DFT results

- BiSc₂O [P4/nmm]: r²SCAN computed energy band gap 0.00 eV
- Al₃Ti [I4/mmm]: r²SCAN ωp,mid/ωp,max (principal values) 1, solar absorptivity of a planar surface 45 %, light transmittance τv of a layer of thickness 10 nm under daylight illumination 16 %, negative of the ratio of the real to the imaginary part of the permittivity at 350 nm 0.00, optical reflectivity at a wavelength of 350 nm 51 %, polarization contrast in reflectance at 350 nm 8 points